DFT results

amorphous Ga-Zn-O with Ga:Zn = 2:1, O atom (bonded to 2 Ga and 2 Zn; 3.29 Å from the defect) at an O vacancy holding two H (charge +2; as one H on metal and a hydroxyl; the missing O was bonded to 2 Ga and 2 Zn; nearest metals Ga at 1.7 Å, Ga at 2.3 Å, Zn at 2.4 Å, Zn at 2.5 Å and Ga at 3.5 Å)
functional: r²SCAN
remark: not checked against measurements; a learned potential made the glass; without the cell's charged background, about 0.2 eV higher per unit of positive charge; with the core hole its sign may differ
O 1s binding energy shift without final-state effects, relative to the O average in the defect-free film: 0.28 eV
initial-state contribution to the O 1s binding energy shift, referenced to the same atom with no defect present: 0.23 eV

interstitial O near the interface of amorphous ZrO2 on amorphous Al2O3, 4.3 Å into the amorphous ZrO2 from interface 1, bonded to 1 O + 2 Zr at charge +2, bonded to 3 Zr at charge -2
functional: HSE06
remark: one site in one model; this method missed its lab check
isotropic 17O hyperfine splitting constant of the atom bearing the most spin density, in the -1 charge state: -60.7 MHz

TiSi$_{2}$ (Cmcm, orthorhombic), vacancy-mediated migration of Y, on the Ti site, paired with a V_Ti, axes a < c < b
functional: optB86b-vdW on r2SCAN geometries
remark: the same calculation in r2SCAN missed its lab check; an upper bound
Q at fixed vacancy concentration: 5.35 eV

ordered Hf$_{0.5}$Zr$_{0.5}$O$_{2}$ (Pc, monoclinic), $\mathrm{La_{Zr}}$-$\mathrm{La_{Hf}}$ pair, polar orthorhombic phase, Hf and Zr in alternate (001) planes, charge -1, spin 1/2, about C1 symmetry, nucleus: Hf with 7 O at 1.99 to 2.23 Å, 2.21 Å from the atom with the most spin
functional: DD-PBE0 on HSE06 geometries
remark: this charge is never the stable one; the defect's images may have set the spin's place; the isotropic part lacks core polarization
¹⁷⁷Hf Fermi contact hyperfine interaction: -22.7 MHz
axial part (A∥ − A$_{iso}$)/2 of the ¹⁷⁷Hf hyperfine tensor: -0.74 MHz

acidic Si–O hydrolysis (cluster: SiF$_{3}$-OSiH$_{3}$, model for: SiO$_{2}$, etchant: aq. H$_{3}$O⁺), associative attack at 1 molar etchant, with 2 more water molecules included explicitly
functional: B3LYP-D4/C-PCM
remark: this method missed its lab check; probably too high, as the hydronium must stay beside the bond
free energy rise between the two structures that determine the ωB97M-V barrier (25 °C): 68.0 kJ mol⁻¹

EtCpH adsorbed on Al-terminated Ni2Al3(10-11), EtCpH: 1-ethylcyclopentadiene
functional: detailed balance with unit sticking on rev-vdW-DF2
remark: this method missed its lab check on binding energies
desorption rate constant at 200 °C, log10(k/s⁻¹): -2.1
desorption rate constant at 300 °C, log10(k/s⁻¹): 1.6
desorption rate constant at 400 °C, log10(k/s⁻¹): 4.1

amorphous 2:3:1 indium-gallium-zinc oxide, Zn atom (bonded to 4 O; 1.75 Å from the defect) at an O vacancy with one H 4.2 Å away (charge -1; as H on metal; the missing O was bonded to 2 In and 2 Ga; the metals nearest to the vacant site are In at 1.6 Å, Zn at 1.8 Å, Ga at 1.9 Å, Ga at 3.1 Å and Ga at 3.6 Å)
functional: HSE06 on r2SCAN geometries
remark: such values missed their lab check; a learned potential made the glass; it may ionize in a larger cell; metals trap two of the electrons, and in HSE06 such forms are almost never as stable as charge +1
⁶⁷Zn quadrupole coupling C_Q (eQV_zz/h): -15.6 MHz

homogeneous gas-phase protolytic reaction between GeH$_{2}$Cl$_{2}$ and H$_{2}$ producing GeH$_{3}$Cl and HCl
functional: PBE0-D3(BJ)//ωB97X-D3(BJ)
remark: the same calculation in ωB97M-V missed its lab check on activation energies
ΔH‡(298 K) relative to separated reactants on the singlet surface: 188.3 kJ mol⁻¹

amorphous InGaZnO4, Zn atom (neighbours O at 1.91, 1.93 and 2.01 Å; nearest metal Zn at 2.90 Å; 2.15 Å from the defect) at an O vacancy with one H 3.5 Å away (charge 0; as H on metal; the missing O was bonded to 1 In, 1 Ga and 2 Zn; the metals nearest to the vacant site are Zn at 1.6 Å, Ga at 2.1 Å, Zn at 2.2 Å, Zn at 2.2 Å and Zn at 3.6 Å)
functional: r²SCAN
remark: a learned potential made the glass; this form is never the stable one in HSE06
atomic s spin population ρ$_{s}$ in the PAW sphere: 0.004 electrons
n$_{p}$↑ − n$_{p}$↓ within the atomic PAW sphere: 0.009 electrons
spin-up minus spin-down d occupation in the atom's PAW sphere: 0.007 electrons

gas-phase ligand exchange Mo((CH3)3CN)2(N(CH3)2)2 + AlH3 → MoH((CH3)3CN)2(N(CH3)2) + AlH2(N(CH3)2)
functional: PW6B95-D3(BJ)//ωB97X-D3(BJ)
remark: not checked against measurements
298 K reaction enthalpy: -43.4 kJ mol⁻¹

monoclinic HfO2 (P21/c), Lu on Hf's site next to interstitial Li, charge +1, spin 1/2, about C1 symmetry, nucleus: Hf with 7 O at 2.04 to 2.22 Å, 2.14 Å from the atom with the most spin
functional: HSE06
spin density integrated over the atom's Voronoi cell: -0.014 electrons
s contribution to the site's PAW-sphere spin magnetisation: -0.001 electrons
N$_{p}$↑ − N$_{p}$↓ in the atom's PAW sphere: -0.001 electrons
atomic d spin population ρ$_{d}$ (PAW sphere): -0.014 electrons

a single Re adatom on Al(111)
functional: PBEsol
remark: the same calculation in r2SCAN+rVV10 missed its lab check on barriers; the adatom is metastable, as it's lower once it enters or rearranges the surface; functionals disagree on its spin
minimum activation energy for surface diffusion by hopping: 0.232 eV
activation energy for adatom exchange with a surface atom: 0.074 eV

GeS$_{2}$ glass, reaction S-S + HBr → S-Br + H-S of one molecule with one S-S bond, typical single bond, r = 2.06 Å, attacked S (1 S, 1 Ge), leaving S (1 S, 1 Ge, 102° to the bond)
functional: transition-state theory on r2SCAN+rVV10
remark: not checked against measurements; a learned potential made the glass; the highest of 2 saddles; rough, as the saddle's unstable mode wasn't resolved; a higher saddle may lie on the way; no tunnelling or back reaction
decadic logarithm of the kinetic prefactor in s⁻¹ with the zero-point vibrational term at 900 °C: 11.0

β-Ga$_{2}$O$_{3}$ (C2/m, monoclinic), $\mathrm{In_{Ga}}$-$\mathrm{Ca_{Ga}}$ pair, charge +1, spin 1, on the Ga site with 6 O at a mean 2.00 Å and the Ga site with 6 O at a mean 2.00 Å, about C1 symmetry, nucleus: O with 2 Ga at 1.91 to 2.08 Å and 1 Ca at 2.32 Å, with the most spin
functional: PBEsol on HSE06 geometries
¹⁷O hyperfine coupling (A$_{xx}$ + A$_{yy}$ + A$_{zz}$)/3: -12.2 MHz
uniaxial hyperfine constant b of the oxygen-17 nucleus (A∥ = a + 2b): -39.1 MHz
¹⁷O NQCC: -7.26 MHz
spin density integrated over the atom's Voronoi cell: 0.538 electrons

on Mo(110), the step Mo(cyclo-CCHCHCHCHCH)(a) → Mo(a) + cyclo-CCHCHCHCHCH(a)
functional: harmonic transition-state theory on r2SCAN+rVV10//rev-vdW-DF2
remark: the same calculation in rev-vdW-DF2 missed its lab check on barriers; an adsorbate's ring lies on the surface, and has nearly left its metal
log₁₀ of the forward rate constant k$_{f}$ (s⁻¹) at 200 °C: 6.1
log₁₀ of the forward rate constant k$_{f}$ (s⁻¹) at 300 °C: 7.3
log₁₀ of the forward rate constant k$_{f}$ (s⁻¹) at 400 °C: 8.2

amorphous In-Ga oxide (In:Ga = 1:2), O atom (bonded to 1 In and 2 Ga at 1.80 to 2.05 Å), defect-free, quenched sample 8
functional: HSE06 on r2SCAN geometries
remark: such values missed their lab check; a learned potential made the glass
NQCC C_Q for ¹⁷O: 5.67 MHz